1. O interstitial near the amorphous Al2O3/monolayer MoS2 interface, at a depth of 5.5 Å in amorphous Al2O3 from interface 1, bonded to 2 Al + 1 O for q = +1 and to 3 Al for q = -2: HISS (remark: one site in one model; the same calculation in HSE06 missed its lab check) thermodynamic charge transition level ε(+1/0) relative to the valence band maximum of monolayer MoS2 0.19 eV
2. interstitial O near the interface of amorphous HfO2 on monolayer MoS2, 0.1 Å into the monolayer MoS2 from interface 2, bonded to 3 Hf at charge +2, bonded to 3 Hf at charge -2: TASK (remark: one site in one model; one charge is only metastable; includes a wider rearrangement of the stack; the defect moves or rebonds away from this site; its depth differs with its charge; the same calculation in HSE06 missed its lab check) thermodynamic charge transition level ε(0/-1) relative to the valence band maximum of monolayer MoS2 2.71 eV, thermodynamic charge transition level ε(0/-2) relative to the valence band maximum of monolayer MoS2 1.88 eV
3. oxygen-vacancy–hydrogen complex near the interface of amorphous-SiO2-capped monolayer MoS2, distance from interface 1 into the amorphous SiO2: 1.8 Å: HSE06+D3(BJ) (remark: one site in one model; one charge is only metastable; includes a wider rearrangement of the stack; this method missed its lab check) thermodynamic charge transition level ε(0/-1) relative to the valence band maximum of monolayer MoS2 2.53 eV